DFT results

Formula & Symmetry & System & Method & Remark & Result & experiment \\
\hline
CaZrRhAl & No. 216 & - & DFT-r2SCAN & - & D$_{calc}$ 5.909 g/cc; average nearest-neighbour interatomic distance 2.878 Å; lattice parameter along the a axis 6.646 Å; mean bond length between the Ca site and its 8 nearest neighbours 2.878 Å & - \\
MgCo & No. 123 & - & DFT-r2SCAN & - & D$_{calc}$ 4.795 g/cc; average nearest-neighbour interatomic distance 2.699 Å; lattice parameter along the a axis 2.808 Å; cell length c 3.656 Å; mean bond length between the Co site and its 14 nearest neighbours 2.867 Å & - \\
Ir$_2$MgAl & No. 123 & - & DFT-r2SCAN & - & D$_{calc}$ 12.91 g/cc; average nearest-neighbour interatomic distance 2.606 Å; lattice parameter along the a axis 3.023 Å; cell length c 6.128 Å; mean bond length between the Mg site and its 8 nearest neighbours 2.681 Å & - \\
MgZn$_2$Ge$_3$ & No. 65 & - & DFT-PBEsol & - & D$_{calc}$ 5.984 g/cc; average nearest-neighbour interatomic distance 2.793 Å; lattice parameter along the a axis 4.331 Å; b-axis lattice constant 12.29 Å; cell length c 3.889 Å; mean bond length between the Ge site and its 12 nearest neighbours 2.906 Å & - \\
Ta$_2$NbMo$_5$ & No. 12 & - & DFT-r2SCAN & - & D$_{calc}$ 11.82 g/cc; average nearest-neighbour interatomic distance 2.762 Å; lattice parameter along the a axis 6.409 Å; b-axis lattice constant 8.997 Å; cell length c 5.559 Å; β (conventional cell) 125.0 ° & - \\
Ba$_2$Sr$_2$As$_2$O & No. 139 & - & DFT-PBEsol & - & D$_{calc}$ 5.087 g/cc; average nearest-neighbour interatomic distance 2.816 Å; lattice parameter along the a axis 4.874 Å; cell length c 16.92 Å; mean bond length between the Sr site and its 2 nearest neighbours 2.437 Å & - \\
Be$_4$SeS$_3$ & No. 107 & - & HSE06+D3 & - & D$_{calc}$ 2.619 g/cc; average nearest-neighbour interatomic distance 2.120 Å; lattice parameter along the a axis 4.932 Å; cell length c 11.01 Å; mean Se–neighbor distance (4 nearest neighbors) 2.232 Å; mean S–neighbor distance (4 nearest neighbors) 2.110 Å & - \\
BeCdO$_2$ & No. 115 & - & DFT-r2SCAN & - & D$_{calc}$ 5.946 g/cc; average nearest-neighbour interatomic distance 1.823 Å; lattice parameter along the a axis 2.982 Å; cell length c 4.817 Å; shortest Cd nearest-neighbor distance 2.169 Å & - \\
WRuPtNi & No. 119 & - & DFT-r2SCAN & - & D$_{calc}$ 16.27 g/cc; average nearest-neighbour interatomic distance 2.672 Å; lattice parameter along the a axis 3.853 Å; cell length c 7.404 Å; mean bond length between the Ru site and its 12 nearest neighbours 2.689 Å & - \\
SrSiO3 & Pm-3m & -0.8% uniaxial strain along [110] & DFT-r2SCAN & - & D$_{calc}$ 5.560 g/cc; average nearest-neighbour interatomic distance 1.975 Å; distance from strontium to the closest atom in its first coordination shell 2.569 Å; longest Sr bond length in the first coordination shell 2.589 Å; average transverse strain 0.162 % & unstrained SrSiO3 (monoclinic, C2/c): density = 3.65 g/cm³ \\
Hf$_3$ZrSe$_8$ & No. 10 & - & DFT-r2SCAN & - & D$_{calc}$ 6.859 g/cc; average nearest-neighbour interatomic distance 2.637 Å; lattice parameter along the a axis 6.605 Å; b-axis lattice constant 3.826 Å; cell length c 12.05 Å; β (conventional cell) 90.02 ° & - \\
D022 TaPt$_3$ & - & - & DFT-r2SCAN & - & D$_{calc}$ 20.41 g/cc; average nearest-neighbour interatomic distance 2.784 Å; lattice parameter along the a axis 3.937 Å; cell length c 8.044 Å; mean bond length between the Ta site and its 12 nearest neighbours 2.804 Å & - \\
ZnAs & No. 2 & - & DFT-r2SCAN & - & D$_{calc}$ 5.601 g/cc; average nearest-neighbour interatomic distance 2.438 Å; lattice parameter along the a axis 4.186 Å; b-axis lattice constant 4.190 Å; cell length c 5.824 Å; mean bond length between the As site and its 5 nearest neighbours 2.544 Å & - \\
Lu2Mg & P63/mmc & - & DFT-r2SCAN & - & D$_{calc}$ 7.640 g/cc; average nearest-neighbour interatomic distance 3.155 Å; lattice parameter along the a axis 5.278 Å; cell length c 6.744 Å; mean bond length between the Mg site and its 11 nearest neighbours 3.344 Å & - \\
MgW4AlC2 & P-6m2 & - & DFT-r2SCAN & - & D$_{calc}$ 12.34 g/cc; average nearest-neighbour interatomic distance 2.305 Å; lattice parameter along the a axis 2.996 Å; cell length c 14.04 Å; mean bond length between the W site and its 3 nearest neighbours 2.119 Å & - \\
CaMgScAg$_3$ & No. 139 & - & DFT-r2SCAN & - & D$_{calc}$ 5.685 g/cc; average nearest-neighbour interatomic distance 2.967 Å; lattice parameter along the a axis 4.901 Å; cell length c 21.06 Å; mean Ca–neighbor distance (14 nearest neighbors) 3.254 Å; mean Mg–neighbor distance (14 nearest neighbors) 3.243 Å & - \\
Pb$_4$GeSe$_2$Te$_3$ & No. 160 & - & DFT-PBEsol & - & D$_{calc}$ 8.046 g/cc; average nearest-neighbour interatomic distance 3.062 Å; lattice parameter along the a axis 4.373 Å; cell length c 53.92 Å; mean bond length between the Ge site and its 6 nearest neighbours 2.987 Å & - \\
TiFe & Cmmm & - & DFT-PBEsol & - & D$_{calc}$ 6.826 g/cc; average nearest-neighbour interatomic distance 2.495 Å; lattice parameter along the a axis 2.945 Å; b-axis lattice constant 12.77 Å; cell length c 4.027 Å; mean bond length between the Ti site and its 12 nearest neighbours 2.670 Å & TiFe (Pm-3m): density = 6.5 g/cm³ (298 K, as-cast) \\
NaAuSe2 & C2/m & - & DFT-PBEsol & - & D$_{calc}$ 6.078 g/cc; average nearest-neighbour interatomic distance 2.616 Å; lattice parameter along the a axis 9.525 Å; b-axis lattice constant 3.781 Å; cell length c 6.894 Å; β (conventional cell) 123.7 ° & - \\
CaNbNO$_2$ & No. 99 & - & DFT-r2SCAN & - & D$_{calc}$ 4.334 g/cc; average nearest-neighbour interatomic distance 2.006 Å; lattice parameter along the a axis 3.823 Å; cell length c 4.693 Å; mean bond length between the Ca site and its 12 nearest neighbours 2.892 Å & - \\
In$_4$P$_2$AsSb & No. 115 & - & DFT-r2SCAN & - & D$_{calc}$ 5.211 g/cc; average nearest-neighbour interatomic distance 2.621 Å; lattice parameter along the a axis 4.327 Å; cell length c 12.22 Å; mean bond length between the In site and its 4 nearest neighbours 2.650 Å & - \\
GePb$_3$SiC$_4$Sn & No. 1 & - & DFT-r2SCAN & - & D$_{calc}$ 8.170 g/cc; average nearest-neighbour interatomic distance 2.126 Å; lattice parameter along the a axis 5.280 Å; b-axis lattice constant 6.297 Å; cell length c 6.454 Å; mean Si–neighbor distance (3 nearest neighbors) 1.909 Å & - \\
PbZnSeTe & No. 160 & - & DFT-r2SCAN & - & D$_{calc}$ 5.943 g/cc; average nearest-neighbour interatomic distance 2.707 Å; lattice parameter along the a axis 4.344 Å; cell length c 49.16 Å; mean bond length between the Pb site and its 4 nearest neighbours 2.997 Å & - \\
SnPtO$_4$ & No. 109 & - & DFT-r2SCAN & doubtful: two programs disagree under PBEsol & D$_{calc}$ 9.101 g/cc & - \\
CuLuS2 & R-3m & - & DFT-PBEsol & - & D$_{calc}$ 7.174 g/cc; average nearest-neighbour interatomic distance 2.576 Å; lattice parameter along the a axis 3.781 Å; cell length c 16.98 Å; mean bond length between the Cu site and its 6 nearest neighbours 2.550 Å & - \\
body-centered cubic SF$_6$ & - & - & HSE06+D3 & - & D$_{calc}$ 2.527 g/cc; average nearest-neighbour interatomic distance 1.563 Å & SF6 (phase not stated): density = 2.51 g/cm³ (solid) \\
La4YBiO6 & C2/m & - & DFT-PBEsol & - & D$_{calc}$ 7.487 g/cc; average nearest-neighbour interatomic distance 2.407 Å; lattice parameter along the a axis 18.08 Å; b-axis lattice constant 3.658 Å; cell length c 6.778 Å; β (conventional cell) 110.0 ° & - \\
Fr$_4$BiAsP$_4$ & No. 42 & - & DFT-HSE06 & - & D$_{calc}$ 5.114 g/cc; average nearest-neighbour interatomic distance 2.857 Å; lattice parameter along the a axis 10.13 Å; b-axis lattice constant 10.62 Å; cell length c 15.70 Å; mean As–neighbor distance (2 nearest neighbors) 2.267 Å & - \\
CaMg2NBi & P4/mmm & - & DFT-r2SCAN & - & D$_{calc}$ 5.403 g/cc; average nearest-neighbour interatomic distance 2.444 Å; lattice parameter along the a axis 4.433 Å; cell length c 4.875 Å; mean bond length between the Bi site and its 12 nearest neighbours 3.241 Å & - \\
Ca$_4$Pd$_4$ZnHg & No. 12 & - & DFT-r2SCAN & - & D$_{calc}$ 6.469 g/cc; average nearest-neighbour interatomic distance 2.758 Å; lattice parameter along the a axis 7.247 Å; b-axis lattice constant 8.627 Å; cell length c 7.246 Å; β (conventional cell) 105.1 ° & - \\
SrMg$_3$S$_4$ & No. 123 & - & DFT-HSE06 & - & D$_{calc}$ 2.934 g/cc; average nearest-neighbour interatomic distance 2.566 Å; lattice parameter along the a axis 3.908 Å; cell length c 10.70 Å; mean bond length between the Mg site and its 6 nearest neighbours 2.712 Å & - \\
ScMgAl & No. 74 & - & DFT-r2SCAN & - & D$_{calc}$ 2.622 g/cc; average nearest-neighbour interatomic distance 2.924 Å; lattice parameter along the a axis 5.528 Å; b-axis lattice constant 5.610 Å; cell length c 7.861 Å; mean bond length between the Sc site and its 16 nearest neighbours 3.300 Å & - \\